{"compound": "Ga6Te3SeS2", "system": "isolated sheet", "method": "r2SCAN", "remark": "doubtful", "VBM depth below vacuum [eV]": 5.7}
{"compound": "ordered GaSe0.5S0.5", "system": "isolated sheet", "method": "PBEsol", "remark": "doubtful", "VBM depth below vacuum [eV]": 6.2}
{"compound": "cobaltous chloride", "system": "isolated sheet", "method": "r2SCAN", "VBM depth below vacuum [eV]": 7.0}
{"compound": "ordered Sn0.5Ge0.5S", "system": "isolated sheet, +1.5% in-plane uniaxial strain perpendicular to the shortest lattice vector", "method": "LDA", "VBM depth below vacuum [eV]": 5.1}
{"compound": "WSSe", "system": "sheet, +2% biaxial strain in its plane", "method": "PBE+SOC", "remark": "doubtful", "VBM depth below vacuum [eV]": 4.9}
{"compound": "HfZrS2Se2", "system": "sheet, +1% biaxial strain in its plane", "method": "WC", "VBM depth below vacuum [eV]": 6.1}
{"compound": "iron trichloride", "system": "isolated sheet", "method": "revTPSS", "VBM depth below vacuum [eV]": 7.4}
{"compound": "LuNbN2Br2", "system": "isolated sheet", "method": "TPSS", "remark": "doubtful", "VBM depth below vacuum [eV]": 6.7}
{"compound": "CdMnCl4", "system": "sheet, +2% uniaxial strain in its plane, at right angles to a shortest lattice vector, other dimensions held", "method": "PBEsol", "VBM depth below vacuum [eV]": 6.2}
{"compound": "In4TeSeS2", "system": "sheet", "method": "r2SCAN", "remark": "doubtful", "VBM depth below vacuum [eV]": 6.1}
{"compound": "In5GaTe6", "system": "isolated sheet", "method": "r2SCAN", "VBM depth below vacuum [eV]": 5.6}
{"compound": "BiScSTe2", "system": "sheet, +3% biaxial strain in its plane", "method": "PBE", "remark": "doubtful", "VBM depth below vacuum [eV]": 6.1}
{"compound": "gallium monoselenide", "system": "isolated sheet, +1% uniaxial strain along the shortest lattice vector, other dimensions fixed", "method": "r2SCAN", "VBM depth below vacuum [eV]": 6.0}
{"compound": "Mo2SSe3", "system": "sheet, +1.5% biaxial strain in its plane", "method": "r2SCAN", "remark": "doubtful", "VBM depth below vacuum [eV]": 5.8}
{"compound": "Mo2S3Se", "system": "sheet", "method": "HSEsol", "remark": "doubtful", "VBM depth below vacuum [eV]": 6.0}
{"compound": "tungsten(IV) sulfide", "system": "isolated sheet, uniaxial strain εxx = +4.5%, x ∥ shortest lattice vector", "method": "PBE0@PBE", "VBM depth below vacuum [eV]": 6.2}
{"compound": "NiPtO4", "system": "isolated sheet", "method": "PBEsol", "VBM depth below vacuum [eV]": 7.3}
{"compound": "CdInAlSe4", "system": "sheet", "method": "HSE06@PBE", "VBM depth below vacuum [eV]": 5.5}
{"compound": "tungsten(IV) telluride", "system": "isolated sheet", "method": "LAK", "VBM depth below vacuum [eV]": 4.7}
{"compound": "SnGeSeTe", "system": "isolated sheet, +1.6% uniaxial strain along the shortest lattice vector, other dimensions fixed", "method": "rev-vdW-DF2", "remark": "doubtful", "VBM depth below vacuum [eV]": 4.2}
{"compound": "VReSe2S2", "system": "isolated sheet", "method": "PW91", "remark": "doubtful", "VBM depth below vacuum [eV]": 5.3}
{"compound": "SnGeSSe3", "system": "isolated sheet", "method": "PBEsol", "remark": "doubtful", "VBM depth below vacuum [eV]": 5.7}
{"compound": "Cu2MnBr6", "system": "sheet, on the lattice of Cu2ReBr6", "method": "PBEsol", "VBM depth below vacuum [eV]": 5.8}
{"compound": "Sb2SSeI2", "system": "sheet, +1.5% biaxial strain in its plane", "method": "HSE06@PBE", "VBM depth below vacuum [eV]": 6.5}